Within rev-vdW-DF2, Si2Cl6* → SiCl2SiCl3* + Cl* on Si-terminated C54-TiSi2(111) with preadsorbed CH3CH(CH3)O at 3.7 nm⁻² (cell cross-section 1.36 nm^2) (remark: the surface itself rearranges; the barrier may be too low, as DFT didn't follow the whole path) is found to have a Si-Cl separation at the saddle point for the dissociating bond of 2.73 angstrom, a magnitude of the imaginary frequency at the transition state in the rigid-slab approximation of 114 1/cm, a net atomic Bader charges summed over the adsorbate in the transition state of -0.79 e and a zero-point energy correction to the forward activation energy of -0.05 eV.
Within rev-vdW-DF2, the surface reaction SiCl4* → SiCl3* + Cl* on silicon-terminated tetragonal MoSi2(112) precovered with 1.8 C6H6/nm² (cell cross-section 1.65 nm^2) is found to have a Si-Cl separation at the saddle point for the dissociating bond of 2.10 angstrom, a magnitude of the imaginary frequency at the transition state in the rigid-slab approximation of 98 1/cm, a net atomic Bader charges summed over the adsorbate in the transition state of -0.35 e and a zero-point energy correction to the forward activation energy of -0.03 eV.
Si2Cl6* → SiCl2SiCl3* + Cl* on the Si-terminated CoSi2(111) surface with 1.3 iPr-amd/nm² preadsorbed (1.49 nm² cell, iPr-amd: N,N'-diisopropylacetamidinate) was studied in rev-vdW-DF2, where its Si-Cl separation at the saddle point for the dissociating bond equals 2.11 angstrom, its magnitude of the imaginary frequency at the transition state in the rigid-slab approximation equals 88 1/cm, its net atomic Bader charges summed over the adsorbate in the transition state equals -0.42 e and its zero-point energy correction to the forward activation energy equals -0.03 eV.